Simulation summary

Crystal; Symmetry; Functional; Result
K₂NaInSb₂ (010); Cmce; r2SCAN; VBM depth below vacuum 2.52 eV
schiavinatoite (NbBO₄); -; r2SCAN; E_form -2.80 eV atom⁻¹
MoAs₂O₇; P2₁/c; r2SCAN+D4; E_form -1.60 eV atom⁻¹
HfTiN₂; R3̄m; r2SCAN+rVV10, at 300 K with vibrations; r2SCAN volume at room temperature including vibrational effects 10.64 Å³/atom
GdPt₄In (100); F4̄3m; r2SCAN; surface energy per unit area 1.37 J/m^2
RbAgCO₃; Ibca; HSE06; "theoretical lowest direct bandgap 3.88 eV; theoretical band gap with SOC 3.87 eV"
NZP; R3̄c; r2SCAN; E_form -2.95 eV atom⁻¹
Sn₅Te₆; R3̄m; r2SCAN+rVV10; "density 6.45 g cm⁻³; E_hull (compound itself excluded from the hull) -2 meV/atom; cohesive energy (E_coh) 3.21 eV atom⁻¹; density of states at the Fermi level 0.42 per eV per atom"